{"compound": "the gas-phase dissociation InMe2(GeH3) → InMe(GeH3) + CH3", "method": "r²SCAN-D4//ωB97X-D3(BJ)", "remark": "not checked against measurements", "dissociation energy at 0 K [eV]": 2.39}